Computed values

When CsHgScSe3 [Cmcm] is calculated with r²SCAN with spin-orbit coupling, the valence-band-edge spin splitting calculated with r²SCAN is 0.000 meV, the Rashba parameter at the VBM (r2SCAN) is 0.00 eV Å, the r2SCAN spin splitting at the conduction band minimum is 0.000 meV, the Rashba coupling strength α_R at the bottom of the conduction band in r2SCAN is 0.00 eV Å and the valley splitting Δ_v of the valence band edge at the r²SCAN level is 0.000 meV. When KSrBi [No. 194] is calculated with r²SCAN with spin-orbit coupling, the valence-band-edge spin splitting calculated with r²SCAN is 0.000 meV, the Rashba parameter at the VBM (r2SCAN) is 0.00 eV Å, the r2SCAN spin splitting at the conduction band minimum is 0.000 meV, the Rashba coupling strength α_R at the bottom of the conduction band in r2SCAN is 0.00 eV Å and the valley splitting Δ_v of the valence band edge at the r²SCAN level is 0.000 meV. When α-uranium trioxide [No. 164] is calculated with r²SCAN with spin-orbit coupling, the valence-band-edge spin splitting calculated with r²SCAN is 0.000 meV, the Rashba parameter at the VBM (r2SCAN) is 0.00 eV Å, the r2SCAN spin splitting at the conduction band minimum is 0.000 meV, the Rashba coupling strength α_R at the bottom of the conduction band in r2SCAN is 0.00 eV Å and the valley splitting Δ_v of the valence band edge at the r²SCAN level is 0.000 meV. When Li3SnSb3Te7 [R3] is calculated with r²SCAN with spin-orbit coupling, the valence-band-edge spin splitting calculated with r²SCAN is 33 meV, the r2SCAN spin splitting at the conduction band minimum is 88 meV, the Rashba coupling strength α_R at the bottom of the conduction band in r2SCAN is 1.43 eV Å, the single-axis share of the spin texture at the conduction band minimum in r²SCAN is 98 % and the overall proportion of CBM spin polarization along one axis from r2SCAN is 39 %. When Rb2ScInF6 [Fm-3m] is calculated with r²SCAN with spin-orbit coupling, the valence-band-edge spin splitting calculated with r²SCAN is 0.000 meV, the Rashba parameter at the VBM (r2SCAN) is 0.00 eV Å, the r2SCAN spin splitting at the conduction band minimum is 0.000 meV, the Rashba coupling strength α_R at the bottom of the conduction band in r2SCAN is 0.00 eV Å and the valley splitting Δ_v of the valence band edge at the r²SCAN level is 0.000 meV. We ran r²SCAN with spin-orbit coupling on Ba2PtH2S [No. 187] and found that its valence-band-edge spin splitting calculated with r²SCAN is 41 meV, its Rashba parameter at the VBM (r2SCAN) is 0.29 eV Å, its r²SCAN VB-edge uniaxial spin fraction is 97 %, its r2SCAN overall share of valence-band-edge spins along a single axis is 84 % and its r2SCAN spin splitting at the conduction band minimum is 14 meV. We ran r²SCAN with spin-orbit coupling on ordered Ba0.5Sr0.5In2P2 [No. 164] and found that its valence-band-edge spin splitting calculated with r²SCAN is 0.000 meV, its Rashba parameter at the VBM (r2SCAN) is 0.00 eV Å, its r2SCAN spin splitting at the conduction band minimum is 0.000 meV, its Rashba coupling strength α_R at the bottom of the conduction band in r2SCAN is 0.00 eV Å and its valley splitting Δ_v of the valence band edge at the r²SCAN level is 0.000 meV. When tetragonal calcium tungstate is calculated with r²SCAN with spin-orbit coupling, the valence-band-edge spin splitting calculated with r²SCAN is 0.000 meV, the Rashba parameter at the VBM (r2SCAN) is 0.00 eV Å, the r2SCAN spin splitting at the conduction band minimum is 0.000 meV, the Rashba coupling strength α_R at the bottom of the conduction band in r2SCAN is 0.00 eV Å and the valley splitting Δ_v of the valence band edge at the r²SCAN level is 0.000 meV.